zincblende gallium arsenide (No. 216), Si_i, in the q = +2 charge state / DFT (PBEsol) (remark: from a small supercell, whose images affect the defect strongly) / Si–As distance to the 4 nearest As neighbors 2.51 Å / spring constant along the Si–As axis for each of the 4 nearest As atoms 3.3 eV/Å² / Si–Ga distance to the 6 nearest Ga neighbors 2.96 Å / spring constant along the Si–Ga axis for each of the 6 nearest Ga atoms 1.9 eV/Å²
zinc-blende AlAs (F-43m), Si on Al's site, charge +1 / hybrid DFT (HSE06) / Si–As distance to the 4 nearest As neighbors 2.39 Å / spring constant along the Si–As axis for each of the 4 nearest As atoms 6.6 eV/Å²